DFT results

HISS predicts that a single F-for-O substitution in amorphous-phase InGaZnO₄ (O site originally coordinated by two Ga at 1.85 and 1.86 Å and one Zn at 2.11 Å) (remark: a learned potential made the glass; not checked against measurements; one site in one model) has a Fermi level, counted upwards from the conduction band minimum, at which the ion takes two electrons and parts into a neutral O vacancy and a distant ion (charge +1) of 0.23 eV.